Calculated properties

Compound & Case & Functional & Remark & Solute segregation energy, referenced to a substitutional site in bulk Mo (negative values favour segregation) [eV] \\
\hline
Cu at the Σ3 (111)[1-10] symmetric tilt grain boundary in bcc Mo & substituting on the most open Mo site, one solute atom per 0.69 nm² & DFT (r2SCAN) & this method missed its lab check & -0.58 \\